{"formula": "Bi4P3Se", "sg": "No. 6", "xc": "LDA", "density of states within about 0.2 eV of the Fermi level [states/eV per atom]": 0.372}
{"formula": "MgTaRh2", "sg": "No. 123", "xc": "RPA@r2SCAN", "remark": "doubtful: it includes the strain energy of another functional's geometry", "energy of formation [eV/atom]": -0.54}
{"formula": "ordered BaZn3.5Cd0.5", "sg": "No. 115", "xc": "r²SCAN", "volume [Å³/atom]": 22.8}
{"formula": "Fe2CoPd", "sg": "No. 65", "case": "+1.5% biaxial strain in (001), no Poisson relaxation", "xc": "r²SCAN", "net moment [μB/atom]": 2.00}
{"formula": "Pd5Al", "sg": "No. 123", "xc": "BEEF-vdW", "density of states within about 0.2 eV of the Fermi level [states/eV per atom]": 1.144}
{"formula": "K2UO4", "sg": "I4/mmm", "case": "+2% biaxial strain in the (100) plane", "xc": "PBEsol", "lowest optical phonon at the zone centre (negative if imaginary) [cm⁻¹]": 83.79, "mean electronic relative permittivity": 3.791, "long-wavelength refractive index (mean over directions)": 1.947}
{"formula": "MoW3SSe7", "sg": "Cm", "xc": "r2SCAN+D3(BJ)", "density [g/cm³]": 8.437, "mean distance to the nearest neighbour [Å]": 2.496, "lattice constant a [Å]": 26.60, "lattice constant b [Å]": 3.283, "lattice constant c [Å]": 5.685, "β of the conventional cell [°]": 102.3}
{"formula": "AgZnTaO4", "sg": "No. 82", "xc": "MS-B86bl", "computed band gap [eV]": 2.11}
{"formula": "Ni2CuAl", "sg": "No. 10", "xc": "OFR2", "density of states within about 0.2 eV of the Fermi level [states/eV per atom]": 0.699}
{"formula": "CS2", "sg": "No. 64", "case": "+4.5% biaxial strain in (010), no Poisson relaxation", "xc": "LDA", "remark": "doubtful: it relaxed to a cell whose proportions differ from the given one's by over 8%", "mean in-plane stress, positive in tension [GPa]": 0.833}
{"formula": "Ba3HfGeO7", "sg": "No. 107", "xc": "PBEsol", "mean electron mass [m_e]": 0.61}
{"formula": "FeCoMn2", "sg": "Pmmm", "case": "on the lattice of FeCoPt2", "xc": "PBEsol", "density of states within about 0.2 eV of the Fermi level [states/eV per atom]": 2.033, "mean Fermi velocity [10⁵ m/s]": 1.819}
{"formula": "ordered Mg0.5Hg0.5S0.25Se0.75", "sg": "No. 160", "case": "uniaxial [1-100] strain of -0.75%", "xc": "r²SCAN", "energy relative to the unstrained cell [meV/atom]": 0.212, "uniaxial stress, positive in tension [GPa]": -0.326}
{"formula": "InSbS3", "sg": "P3m1", "case": "on the lattice of InSbSe3", "xc": "r2SCAN+D3(BJ)", "computed band gap [eV]": 0.90}
{"formula": "Ta2NbSe4", "sg": "No. 6", "xc": "PBEsol", "volume [Å³/atom]": 21.1}
{"formula": "Pb3ZnSeTe3", "sg": "No. 156", "xc": "PBEsol", "volume [Å³/atom]": 37.7}